With B3LYP-D4/C-PCM with no outer waters, we obtain for [CuF(H2O)5]²⁺(aq) (triplet state, octahedral geometry) a r(Cu–F) of 1.867 angstrom, a r_min(Cu–O_water) of 2.002 angstrom and a largest Cu–O_w bond distance of 2.024 angstrom.